Compound  Symmetry  Theory  Computed bandgap [eV]
K₃LiMg₄Te₄Cl₄  P-43m, No. 215  r2SCAN+rVV10  3.56
Yb₂CrO₆  C2/c, No. 15  HSE06 hybrid DFT  2.98
Ni₉Cu₃Ge₄Si₂  P-62m, No. 189  r2SCAN meta-GGA  0.00
CaSnF₆  P4₂/m, No. 84  rev-vdW-DF2  4.89
lutetium digermanate (Lu₂Ge₂O₇)  P4₁2₁2, No. 92  HSE06 hybrid DFT  5.65
BaSr(TeO₃)₂  P2₁, No. 4  HSE06 hybrid DFT  5.01
RbNa₂Al₄Ti₆N₁₃  P-3m1, No. 164  HSE06 hybrid DFT  1.01
SrInVO5  C2/c  HSE06 hybrid DFT  4.10